DFT results

| Crystal | Space group | System | Functional | Remark | Result |
|---|---|---|---|---|---|
| HfBr4 adsorbed on bare Mo(110) | - | coverage 0.89 per nm², intact | r2SCAN+rVV10 | partly dissociated, with a bond stretched by over 18% | closest bonding distance of adsorbate Hf to surface Mo 2.74 angstrom; closest bonding distance of adsorbate Br to surface Mo 2.69 angstrom; largest Br-Hf bond length change, adsorbed minus free molecule 0.526 angstrom |
| gas-phase adduct of AlH(CH3)2 with N2H4 preceding protonolysis to Al(NH2NH)(CH3)2 and H2 | - | singlet state | r2SCAN-D4//ωB97X-D3(BJ) | not checked against measurements | enthalpy at 298 K with respect to the infinitely separated reactants -114.3 kJ/mol |
| Pt2MgCa2 | Immm | relaxed using the r2SCAN functional, a the shortest axis and c the longest | HSE06 | - | areal ballistic conductance for transport normal to the (111) plane 0.534 ×10¹⁵ S/m² |
| 3R-MoS2 | R3m | substitutional Ga on the Mo site (GaMo) | DD-RSH-CAM | this method missed its lab check | highest stable defect charge state 0.00 e |
| gaseous GeCl2Br | - | name: bromodichlorogermyl radical | binary-encounter-Bethe (BEB) theory on Hartree-Fock orbitals with an ωB97M-V threshold | not checked against measurements | peak total electron-impact ionisation cross-section 12.8 Å²; electron impact energy at maximum σ_ion 66 eV |
| Ta on Ti's site in amorphous Ti47N33O20 | - | mean over sites | RPBE on r2SCAN geometries | not checked against measurements; a learned potential made the glass | E_f of the substitutional defect relative to bulk Ta and bulk Ti 1.25 eV |
| amorphous multicomponent oxide with In, Ga and Zn cations in a mole ratio of 1:3:2 | - | Ga atom (neighbours O at 1.81, 1.84, 1.85 and 1.90 Å; nearest metal Ga at 2.81 Å; 4.28 Å from the defect) at interstitial H (charge 0; as H on metal; nearest metals Zn at 1.7 Å, Ga at 2.8 Å, Ga at 2.8 Å, Zn at 3.0 Å and Zn at 3.1 Å) | LAK on r2SCAN geometries | a learned potential made the glass; the structure isn't a minimum in HSE06; this form is never the stable one in HSE06 | s-orbital spin population in the atom's PAW sphere 0.002 electrons; spin-up minus spin-down p occupancy of the atom's PAW sphere 0.003 electrons; nd↑ − nd↓ in the atom's PAW sphere 0.001 electrons |
| the Σ29 (730)[001] symmetric tilt grain boundary in bcc Ta | - | - | PBEsol with spin–orbit coupling + Landauer transport | the same calculation in r2SCAN missed its lab check | ASR (area-specific resistance) 0.746 fΩ m²; mean electron reflectance 57.2 %; Landauer conductance divided by cross-sectional area 0.7671 ×10¹⁵ S/m² |
| gaseous Fe(dmbd) | - | name: (2,3-dimethylbutadiene)iron | ωB97M-V//ωB97X-D3(BJ) | not checked against measurements; spin-contaminated | vertical ionization potential 6.36 eV; EA_vert 0.50 eV |
| β-Ga2O3 | C2/m | interstitial N atom (N_i), charge 0, spin 1/2, about C1 symmetry, nucleus: O with 3 Ga at 1.83 to 1.97 Å, 3.63 Å from the atom with the most spin | HSE06 | - | isotropic ¹⁷O hyperfine constant A_iso -8.43 MHz; ¹⁷O axial hyperfine parameter b with A∥ = a + 2b -2.02 MHz; ¹⁷O quadrupole coupling constant 4.87 MHz; EFG asymmetry (Vxx − Vyy)/Vzz 0.85; integrated spin magnetization in the atom's Voronoi volume 0.011 electrons; s-orbital spin population in the atom's PAW sphere 0.001 electrons |
| CCHCHCO on Ru(10-11) | - | - | rev-vdW-DF2 | this method missed its lab check | energy of formation from CH4(g), H2O(g) and H2(g) 3.12 eV |
| pseudomorphic Al0.25Ga0.75N on GaN(0001) | - | N atom (bonded to 4 Ga at 1.94 to 1.96 Å; 6.2 Å into the GaN from the interface at the N face (000-1) of GaN) in a stack | r2SCAN ΔSCF on HSE06 geometries | atoms' shifts narrowly missed their lab check; one small model of the interface; the alloy is an ordered stand-in | nitrogen 1s binding energy minus its average over the interior of the GaN 0.00 eV |
| interstitial F in amorphous InGaZnO4 of low density (4.75 g/cm³) | - | at a site where it rests at charge -1 as a fluoride ion, with F bonded to Zn at 1.95 Å, In at 2.25 Å, Fermi level at the conduction band minimum, against ½F2 | HISS | a learned potential made the glass; not checked against measurements; one site in one model | energy required to form the defect in charge state -1 -3.48 eV |
| electron-impact dissociative attachment of IrO2H gas forming Ir(O)H and O⁻ | - | - | B2GP-PLYP-D3(BJ)//ωB97X-D3(BJ) | not checked against measurements | 0 K thermochemical threshold energy 4.88 eV |
| Ti2AlN | P63/mmc | Si migration by the interstitial mechanism | optB86b-vdW on r2SCAN geometries | not checked against measurements | migration barrier within the (001) plane 0.35 eV; upper limit on the migration energy for diffusion in all three dimensions 6.81 eV; solution energy at the highest saddle point, relative to bulk Si 1.73 eV |
| amorphous multicomponent oxide with In, Ga and Zn cations in a mole ratio of 2:1:2 | - | Ga atom (neighbours O at 1.82, 1.87, 1.91 and 1.96 Å; nearest metal Zn at 2.85 Å; 2.78 Å from the defect) at an O vacancy (charge +2; the missing O was bonded to 1 In and 2 Ga; nearest metals Ga at 2.6 Å, In at 2.7 Å, Ga at 2.8 Å, Zn at 3.3 Å and Ga at 3.3 Å) | r2SCAN | such values missed their lab check; a learned potential made the glass | ⁷¹Ga quadrupole coupling C_Q (eQV_zz/h) 34.9 MHz; electric-field-gradient (EFG) asymmetry η 0.60 |